Simulation summary

Within r2SCAN meta-GGA, BaIr4Si4 [I4/m] is found to have a mean imaginary part of the interband dielectric function from 800 to 2500 nm of 23.
Within r2SCAN meta-GGA, Ag5Au5Al2 [#12] is found to have a mean imaginary part of the interband dielectric function from 800 to 2500 nm of 44.
SmAu2Si2 [#139] was studied in r2SCAN meta-GGA, where its mean imaginary part of the interband dielectric function from 800 to 2500 nm equals 22.
Ba3Au2P4 [#12] was studied in r2SCAN+rVV10, where its mean imaginary part of the interband dielectric function from 800 to 2500 nm equals 13.
Within r2SCAN meta-GGA, HfCoGa5 [P4/mmm] is found to have a mean imaginary part of the interband dielectric function from 800 to 2500 nm of 25.
Within r2SCAN meta-GGA, Co2RuIr [I-4m2] is found to have a mean imaginary part of the interband dielectric function from 800 to 2500 nm of 57.
CrMnP [#189] was studied in r2SCAN meta-GGA, where its mean imaginary part of the interband dielectric function from 800 to 2500 nm equals 27.
Within r2SCAN+rVV10, BaSnSb [#129] is found to have a mean imaginary part of the interband dielectric function from 800 to 2500 nm of 5.3.